{"formula": "HF* → F* + H* on tetragonal MoSi2(112), Si termination, F precoverage 16.9 nm⁻²", "case": "cell cross-section 1.24 nm^2", "xc": "harmonic transition-state theory on RPBE//rev-vdW-DF2", "remark": "the surface itself rearranges; the layer has a lower arrangement that the search missed; the barrier may be too high, as the path starts above the reactants' lowest state; the layer rearranges into a higher form than its reference, and a lower one may exist; may include a further rebuilding of the surface", "decadic logarithm of the forward rate coefficient in s⁻¹ at 200 °C": -3.2, "decadic logarithm of the forward rate coefficient in s⁻¹ at 300 °C": -0.7, "decadic logarithm of the forward rate coefficient in s⁻¹ at 400 °C": 1.1}
{"formula": "the reaction Ir(EtCp)(chd)* + O* → Ir(cyclo[C(CHCH3)CHCHCHCH])(chd)* + OH* on Ir(211) precovered with 7.7 O per nm²", "case": "1.82 nm² cell, chd: 1,3-cyclohexadiene", "xc": "harmonic transition-state theory on r2SCAN+rVV10//rev-vdW-DF2", "remark": "the same calculation in rev-vdW-DF2 missed its lab check on clean surfaces' barriers; an adsorbate's ring lies on the surface, and has nearly left its metal; may be too fast, as any rise to the separated fragments isn't counted", "log10(k_f/s⁻¹) at 200 °C, per site at unit coverages": -6.6, "log10(k_f/s⁻¹) at 300 °C, per site at unit coverages": -3.1, "log10(k_f/s⁻¹) at 400 °C, per site at unit coverages": -0.7}
{"formula": "CHCCH(a) → CHCC(a) + H(a) on RuAl(110)-Al/Ru", "xc": "harmonic transition-state theory on optB88-vdW//rev-vdW-DF2", "remark": "the same calculation in rev-vdW-DF2 missed its lab check on barriers", "decadic logarithm of the forward rate coefficient in s⁻¹ at 200 °C": 7.8, "decadic logarithm of the forward rate coefficient in s⁻¹ at 300 °C": 8.8, "decadic logarithm of the forward rate coefficient in s⁻¹ at 400 °C": 9.5, "log10 of the reverse rate constant in s⁻¹ at 300 °C, per site at unit coverages": 5.6}
{"formula": "RhCl(CO)* → RhCl* + CO* on Rh(211) precovered with 15.0 O atoms/nm²", "case": "cell cross-section 1.07 nm^2", "xc": "harmonic transition-state theory on optB88-vdW//rev-vdW-DF2", "remark": "the same calculation in rev-vdW-DF2 missed its lab check on clean surfaces' barriers; the surface itself rearranges; the layer rearranges into a higher form than its reference, and a lower one may exist; the search may have missed a lower arrangement of the layer", "decadic logarithm of the forward rate coefficient in s⁻¹ at 200 °C": -8.9, "decadic logarithm of the forward rate coefficient in s⁻¹ at 300 °C": -4.9, "decadic logarithm of the forward rate coefficient in s⁻¹ at 400 °C": -2.0}
{"formula": "reaction Ru(hfac)2(CO)2* → Ru(CF3C(O)CC(CF3)O)(hfac)(CO)2* + H* on Ru(0001) precovered with 5.0 H per nm²", "case": "1.59 nm² cell, hfac: hexafluoroacetylacetonate", "xc": "harmonic transition-state theory on optB88-vdW//rev-vdW-DF2", "remark": "the same calculation in rev-vdW-DF2 missed its lab check on clean surfaces' barriers; the search may have missed a lower arrangement of the layer; may be too fast, as any rise to the separated fragments isn't counted", "decadic logarithm of the forward rate coefficient in s⁻¹ at 200 °C": 4.9, "decadic logarithm of the forward rate coefficient in s⁻¹ at 300 °C": 6.4, "decadic logarithm of the forward rate coefficient in s⁻¹ at 400 °C": 7.4}
{"formula": "SiH3N(CH3)2(ads) → N(CH3)2(ads) + SiH3(ads) on Mo(111)", "xc": "harmonic transition-state theory on rev-vdW-DF2", "remark": "this method missed its lab check on barriers; it probably has a faster way to split; no saddle was found on the path", "decadic logarithm of the forward rate coefficient in s⁻¹ at 200 °C": 10.4, "decadic logarithm of the forward rate coefficient in s⁻¹ at 300 °C": 10.9, "decadic logarithm of the forward rate coefficient in s⁻¹ at 400 °C": 11.2, "log10 of the reverse rate constant in s⁻¹ at 300 °C, per site at unit coverages": -1.7, "common logarithm of the reaction probability per molecule striking the surface from the gas at 300 °C": 0.0}